Computed values

1. Nb2MoO8 [Cmm2], +3% equibiaxial strain in (001), other strain components zero: r2SCAN (remark: doubtful: two programs disagree under PBEsol) strain energy per atom 37.07 meV per atom
2. Ta2Ni5Pd5 [Pmmm], uniaxially strained by -1% along [010]: PET-OMat-S (machine-learned potential) strain energy per atom 0.667 meV per atom, uniaxial stress (+ tensile, − compressive) -1.562 GPa
3. RuIr3O8 [Immm], -3% biaxial strain in the (100) plane: r2SCAN (remark: doubtful) strain energy per atom 31.66 meV per atom
4. NbMnRuGa [F-43m], (001)-plane biaxial strain: -4.5%: MACE-MPA-0 (machine-learned potential) strain energy per atom 48.48 meV per atom, direction-averaged in-plane stress σip (positive for tension) -8.970 GPa